Simulation summary

formula & space group & system & functional & lowest Hg–In antisite pair formation energy [eV] \\
\hline
Hg3In3Sc2 & No. 47 & elements: Hg and In & DFT-r2SCAN & -0.04 \\